crystal	system	theory	remark	¹⁷O quadrupole coupling C_Q (eQV_zz/h) [MHz]
amorphous InGaZnO4 (cooled at 270 K/ps)	O atom (bonded to 1 Ga and 2 Zn; 2.79 Å from the defect) at an O vacancy holding one H (charge +1; as H on metal; the missing O was bonded to 1 In, 1 Ga and 2 Zn; nearest metals Ga at 1.9 Å, In at 2.2 Å, Zn at 2.3 Å, Zn at 2.5 Å and Zn at 3.6 Å)	LAK on r²SCAN geometries	such values missed their lab check; a learned potential made the glass; includes a lasting rearrangement of the glass; the sign means little, as η is near 1	-4.76